Computed values

PBEsol gives the sodium nickel chloride NaNiCl3 (R-3) an isotropic shear modulus μ (Hill approximation) of 16.73 GPa, an E_VRH of 43.49 GPa, an elastic modulus C11 of 65.11 GPa, an elastic modulus C12 of 27.49 GPa, an elastic modulus C13 of 23.48 GPa and an elastic modulus C33 of 50.11 GPa. PBEsol gives the cadmium mercury zinc telluride Cd2HgZnTe4 (Amm2) an isotropic shear modulus μ (Hill approximation) of 15.80 GPa, an E_VRH of 42.24 GPa, a Poisson's ratio (Voigt–Reuss–Hill average) of 0.337, a polycrystalline longitudinal sound velocity of 3.174 km s⁻¹ and a vt (polycrystal) of 1.574 km s⁻¹.